First-principles data

## VNi₂ in I4/mmm
r2SCAN+rVV10 results
density of electronic states g(E) within roughly 0.2 eV on either side of the Fermi level: 0.612 states/eV per atom
Fermi velocity averaged over the Fermi surface: 2.778 10⁵ m/s

## AgCu₇ in P-6m2, at 12 GPa
WC results
density of electronic states g(E) within roughly 0.2 eV on either side of the Fermi level: 0.316 states/eV per atom